First-principles data

the third transition state in the aqueous cleavage of the Si-N bond of Si(NHSiH3)2(OH)-NHSiH3 (a cluster model of silicon nitride) by OH⁻ with N(CH3)4⁺, 3 further explicit waters, etchant at 1 mol/L, its parts already together, associative path; at this point: Si-N breaks by B3LYP-D4/C-PCM → d(Si–N) for the bond to the leaving group 2.549 Å, imaginary frequency magnitude 130 cm⁻¹
AlN (wurtzite), Sc content 25% of all cation sites, Sc in alternate (0001) layers only, stress-free, Al36Sc12N48 cell by r²SCAN (remark: the same calculation in r2SCAN+rVV10 missed its lab check) → ε∞ (E ⊥ c) 4.82, out-of-plane optical dielectric constant (parallel to c) 4.92
orthorhombic (Pca2_1) Hf₀.₅Zr₀.₅O₂(001) ferroelectric capacitor with Mo(110) electrodes at zero bias, 8 cation planes thick, ordered alloy, bcc Mo strained to fit the film, abrupt single-domain model, polarization counted from cubic fluorite, polarized from bottom to top, with one O vacancy between cation planes 1 and 2 from the bottom, on a site that is fourfold in the bulk, one per 79 Å², neutral cell by PBEsol on r2SCAN+rVV10 geometries (remark: not checked against measurements; the defect is spread over several sites) → defect formation energy of the vacancy (chemical potential from O₂ at 0 K, no correction applied) 5.55 eV
gas-phase dissociative ionization e⁻ + AsMe2(NHMe) → AsMe2 + NHMe⁺ (rearranged) + 2 e⁻ by CCSD(T)//ωB97X-D3(BJ) (remark: not checked against measurements) → thermochemical threshold at 0 K 8.67 eV
bare Ru(0001) surface, tricarbonyl(trimethylenemethane)ruthenium adsorbed on a full inhibitor layer of bis(dimethylamino)dimethylsilane (bound by SiMe2(NMe2)2 → SiC6H17N2* + ½ H2; 1.9 per nm²), 1.57 nm² cell, gas at 10 Pa by transition-state theory on r2SCAN+rVV10 (remark: not checked against measurements; with estimated vibrations) → log10 of the equilibrium fractional coverage of the molecular (non-dissociated) precursor state at 250 °C, ignoring its reactions -9.6
CHC(C)NCHC/Ni(111) by r2SCAN+rVV10//rev-vdW-DF2 (remark: the same calculation in rev-vdW-DF2 missed its lab check) → formation energy w.r.t. CH₄(g) + NH₃(g) + H₂(g) 8.66 eV
Si(111) with a monolayer of H (one on each outermost Si atom), etch step (*Si)SiI3 + H2O(g) → *SiH + SiI3(OH)(g) (H2O breaking the last Si-Si back bond), 1.15 nm² cell by r2SCAN+rVV10 (remark: its k-points omit Γ, so the gap may be too wide) → calculated electronic band gap of the thin slab prior to the step, with surface states included 1.43 eV, calculated electronic gap of the thin slab model at the TS geometry, counting surface states 1.34 eV, calculated electronic gap of the thin product slab (surface states included, no gas-phase products present) 1.43 eV
amorphous indium gallium zinc oxide with an atomic ratio of In:Ga:Zn = 3:1:1, In atom (bonded to 6 O; to 5 O without the defect; 2.62 Å from the defect) at interstitial H (charge -1; as a hydroxyl; nearest metals In at 2.6 Å, In at 2.6 Å, In at 3.2 Å, Ga at 3.3 Å and Zn at 3.7 Å) by r²SCAN (remark: not checked against measurements; a learned potential made the glass; metals trap two of the electrons, and in HSE06 such forms are almost never as stable as charge +1; without the cell's charged background, about 0.2 eV higher per unit of positive charge; with the core hole its sign may differ) → initial-state ΔBE(In 1s) vs. the In mean in the defect-free film -0.06 eV, initial-state In 1s core-level binding energy shift relative to the same atom in the defect-free structure 0.04 eV
(0001) surface of β-Si₃N₄ with 6.0 OH and 6.0 NH groups per square nanometre, reaction MoO2Br2 → MoO2Br2(HO)* (in which the surface's Si-O bond parts, with what it took from the surface in brackets), 1.50 nm² cell by HSE06-D3(BJ)//r2SCAN+rVV10 (remark: r2SCAN+rVV10 missed its lab check on barriers; the slab has a lower form) → barrier height measured from the adsorbed state 1.63 eV, energy of the transition state with respect to the separated reactants 0.72 eV
Mo (#229), ledge along [0-11] characteristic of vicinal planes tilted towards (100) from the (211) face, unreconstructed, one layer high, from the vicinal (311) surface with terraces 7.2 Å wide by LDA on rescaled PBEsol geometries (remark: the same calculation in r2SCAN+rVV10 missed its lab check; depends on the convention for the terraces' area, here their perpendicular projection) → ledge formation energy per edge repeat unit 456 meV, formation energy per unit length of step edge 103.6 meV/Å
clean 2×1 Si(001) with all top-layer sites occupied by germanium, reaction Si (adatom) + Ge (top layer) → Si (top layer) + Ge (adatom) (an adatom's exchange into the top layer), 2.36 nm² cell by rev-vdW-DF2//r2SCAN+rVV10 (remark: not checked against measurements) → reaction energy -0.09 eV, best-site reaction energy to the product, among the sites sampled -0.30 eV
Br-substituted SnO₂ (P42/mnm, O-site dopant fraction x = 2.08%, N_Br = 1.1×10²¹ cm⁻³), periodic array of neutral dopants, at the undoped r2SCAN lattice, site symmetry m, no spin-orbit coupling by HSE06 on r2SCAN geometries (remark: this method missed its lab check; another form is close in energy, and other methods may prefer it) → Burstein–Moss shift ΔEBM (undoped host, rigid bands, same electron concentration) 1.510 eV, m*e,opt of the undoped host in the RBA at matched carrier density 0.386 m₀, unscreened free-carrier plasma energy from rigid filling of the undoped host's conduction bands to the same electron concentration 2.03 eV